DFT results

We ran PET-OMat-S (machine-learned potential) on SnCdAgCuS2Te2 [C2] and found that its formation energy is -0.28 eV/atom.

When yttrium(III) selenide [R-3c] is calculated with r2SCAN meta-GGA, the formation energy is -2.18 eV/atom.

We ran MACE-MPA-0 (machine-learned potential) on SnY2S4 [C2/m] and found that its formation energy is -1.57 eV/atom.

We ran MACE-MPA-0 (machine-learned potential) on barium zirconium sulfide [R-3c] and found that its formation energy is -1.80 eV/atom.

We ran r2SCAN meta-GGA on Mo2Ta2CN3 [Pm] and found that its formation energy is -0.82 eV/atom.

When AuSrAs [P-6m2] is calculated with BEEF-vdW, the formation energy is -0.91 eV/atom.

When Al4ZrSc [F-43m] is calculated with DFT-LDA (remark: doubtful: it includes the strain energy of another functional's geometry), the formation energy is -0.55 eV/atom.

We ran MS0 on Sr5S4Se [C2/m] (remark: doubtful: it includes the strain energy of another functional's geometry) and found that its formation energy is -2.33 eV/atom.

When ZrSb2 [P4/nmm] is calculated with r2SCAN meta-GGA, the formation energy is -0.57 eV/atom.

We ran DFT (PBEsol) on InCsO2 [R-3m] and found that its formation energy is -1.53 eV/atom.

We ran DFT-LDA on LaNa2CsCl6 [R3] and found that its formation energy is -2.23 eV/atom.

We ran PET-OMat-S+D3(BJ) (machine-learned potential) on Hg2AsI2 [P-1] and found that its formation energy is -0.34 eV/atom.

When NiRh2W [I4/mmm] is calculated with RPA@PBEsol (remark: doubtful: it includes the strain energy of another functional's geometry), the formation energy is -0.17 eV/atom.

When Rb2OsO2F4 [C2/m] is calculated with DFT (PBEsol), the formation energy is -2.06 eV/atom.

When CdMgS2 [I4_1/amd] is calculated with DFT-LDA, the formation energy is -1.16 eV/atom.

We ran HSE06 hybrid DFT on MoW3 [Ama2] (remark: doubtful: it includes the strain energy of another functional's geometry) and found that its formation energy is 0.13 eV/atom.

We ran DFT (PBEsol) on Ga2AuAg3La2Mg2 [C2] and found that its formation energy is -0.39 eV/atom.

We ran r2SCAN meta-GGA on TaHfC2 [Pmmn] and found that its formation energy is -0.97 eV/atom.

We ran DFT-LDA on BaPtGa [P-6m2] and found that its formation energy is -0.75 eV/atom.

When PdRhV6 [Pm-3] is calculated with r2SCAN meta-GGA, the formation energy is -0.25 eV/atom.

We ran optPBE-vdW on Ta2Ir [I4/mmm] and found that its formation energy is -0.34 eV/atom.

We ran HSE06 hybrid DFT on Ga2Al2N2AsSb [Pmm2] and found that its formation energy is -0.30 eV/atom.

When KNO2 [Amm2] is calculated with DFT (PBEsol), the formation energy is -0.98 eV/atom. In the lab, KNO2 (rhombic) shows a formation enthalpy of -88.39 kcal/mol, or -0.9582 eV/atom (298 K).

When Ga2Mg2BaLi2 [R-3m] is calculated with SOGGA, the formation energy is -0.21 eV/atom.

We ran DFT (PBEsol) on Mg2In2IBr3Cl2 [Fmmm] and found that its formation energy is -1.23 eV/atom.

When RhW3 [Fm-3m] is calculated with r2SCAN meta-GGA, the formation energy is 0.27 eV/atom.

We ran DFT (PBEsol) on wurtz-stannite GaCd2AgS4 and found that its formation energy is -0.59 eV/atom.

When AlGa6As7 [I-4m2] is calculated with AM05 (remark: doubtful: it includes the strain energy of another functional's geometry), the formation energy is -0.34 eV/atom.

We ran HSE06 hybrid DFT on TiBaN2 [I-42d] and found that its formation energy is -1.33 eV/atom.

When ZnCdMg2S4 [R3m] is calculated with PET-MAD-S 1.6 (machine-learned potential), the formation energy is -1.21 eV/atom.

When ScMgSe2 [P4/mmm] is calculated with HSE06 hybrid DFT (remark: doubtful: it includes the strain energy of another functional's geometry), the formation energy is -1.50 eV/atom.

When Ba2SiSe5 [Cm] is calculated with DFT-LDA, the formation energy is -1.21 eV/atom.